First-principles data

## AlIn5Ga6O18 [P1]
r²SCAN results
mean nearest-neighbour (NN) distance of aluminum for a coordination number of 5: 1.872 Å